Calculated properties

Task: estimate the r2SCAN result for half-Heusler MgNiSb.
Answer: crystal density 6.19 g/cc, E_hull (compound itself excluded from the hull) -50 meV/atom, cohesive energy per atom 3.41 eV atom⁻¹ and total DOS at the Fermi energy 0.48 per eV per atom